Calculated properties

When a (10-11) slab of Co5Ru2 [R-3m] (t_film = 11.0 Å) is calculated with AM05, the density of states within about 0.2 eV of the Fermi level is 1.333 states/eV per atom, the spin polarisation near the Fermi level is -46.20 % and the largest spin moment on one atom is 1.883 μB. We ran HSE on a neutral Te antisite on the Se site (Te_Se) in ordered PbSe0.5Te0.5 [Pmmn] (relative to the pure elements, supercell of 32 atoms) (remark: doubtful: it includes the strain energy of another functional's geometry) and found that its formation energy is 0.31 eV. When a (001) slab of ordered PbS0.4Se0.6 [Immm] (t_film = 10.6 Å) is calculated with r2SCAN+SOC, the surface energy is 0.49 J/m2. When a neutral Sc antisite on the Te site (Sc_Te) in RhSc6Te2 [P31m] (relative to the pure elements, supercell of 27 atoms) is calculated with SevenNet-0 (machine-learned potential), the formation energy is 2.39 eV.